According to PBE0-D3(BJ)//ωB97X-D3(BJ), gaseous Mo(MeCp)⁻ (septet, anion of: (methylcyclopentadienyl)molybdenum) (remark: the quintet is spin-contaminated, so the true gap may differ much) has an Eel(quintet) − Eel(septet) of 0.62 eV.

At the r2SCAN-D4//ωB97X-D3(BJ) level, gaseous MoCp⁻ (septet, anion of: (cyclopentadienyl)molybdenum) (remark: the quintet is spin-contaminated, so the true gap may differ much) shows an Eel(quintet) − Eel(septet) of 0.70 eV.

According to r2SCAN-D4//ωB97X-D3(BJ), gaseous MoBr⁻ (septet, anion of: molybdenum monobromide) (remark: the quintet is spin-contaminated, so the true gap may differ much) has an Eel(quintet) − Eel(septet) of 0.54 eV.

At the r2SCAN-D4//ωB97X-D3(BJ) level, gaseous MnS⁻ (septet, anion of: manganese monosulfide) (remark: the quintet is spin-contaminated, so the true gap may differ much; a ground state's spin is unsure) shows an Eel(quintet) − Eel(septet) of 0.34 eV.

According to PBE0-D3(BJ)//ωB97X-D3(BJ), gaseous Mo(PH3) (name: (phosphine)molybdenum) (remark: the quintet is spin-contaminated, so the true gap may differ much; a species has a lower, rearranged form) has an Eel(quintet) − Eel(septet) of 0.69 eV.

According to r2SCAN-D4//ωB97X-D3(BJ), gaseous Mo(N2) (name: (dinitrogen)molybdenum) has an Eel(quintet) − Eel(septet) of 0.35 eV.

At the r2SCAN-D4//ωB97X-D3(BJ) level, gaseous CrI⁻ (septet, anion of: chromium monoiodide) (remark: the quintet is spin-contaminated, so the true gap may differ much; a ground state's spin is unsure) shows an Eel(quintet) − Eel(septet) of 0.54 eV.

At the r2SCAN-D4//ωB97X-D3(BJ) level, gaseous MnCl (name: manganese monochloride) (remark: the quintet is spin-contaminated, so the true gap may differ much) shows an Eel(quintet) − Eel(septet) of 0.81 eV.